Simulation summary

PBE run on tungsten molybdenum nitride (WMoN2) (space group No. 156), -0.75% biaxial strain parallel to (11-20) finished: volume = 11.8 Å³ per atom
SevenNet-l3i5 (machine-learned potential) run on indium gold selenide (InAuSe) (space group No. 123) finished: volume = 30.2 Å³ per atom
HSE06@PBE run on strontium nitride chloride (space group No. 166), -4.5% biaxial strain parallel to (0001) finished: computed band gap = 3.03 eV
PBE+rVV10L run on GaGe2SbTe5 (space group No. 156), +1.5% biaxial strain parallel to (0001) (remark: doubtful) finished: density of states within about 0.2 eV of the Fermi level = 0.266 states/eV per atom
r2SCAN run on Mg4S3Te (space group No. 156) finished: bulk modulus = 53 GPa
PBE run on Zn7Se2Te5 (space group No. 160), -2.4% (0001) biaxial strain, out-of-plane dimension fixed finished: electron effective mass = 0.09 electron masses
PBEsol run on potassium indium arsenide (K2InAs) (space group No. 194) finished: density = 3.539 g/cm³, mean distance to the nearest neighbour = 3.231 Å, lattice constant a = 5.275 Å, lattice constant c = 10.44 Å, mean distance from the In site to its 3 nearest neighbours = 3.045 Å
PBEsol run on Cs2CdSeSO6 (space group No. 160), pressurized to 1.5 GPa finished: electron effective mass = 0.64 electron masses
TPSS run on strontium digallide (space group No. 191) finished: volume = 25.7 Å³ per atom
PET-OMat-S (machine-learned potential) run on Ti2RhGa (space group Pmmm) (remark: without LO-TO splitting) finished: highest zone-center phonon = 256 cm⁻¹
MACE-MPA-0 (machine-learned potential) run on indium gallium aluminum antimonide (InGa2Al2Sb5) (space group No. 44) (remark: without LO-TO splitting) finished: highest zone-center phonon = 288 cm⁻¹
PBEsol run on Cd5SeTe4 (space group No. 160), -1.2% biaxial strain parallel to (0001) finished: volume = 32.5 Å³ per atom